crystal	symmetry	method	bulk modulus B [GPa]
rhombohedral AgBiTe3	#166	r2SCAN+D4	52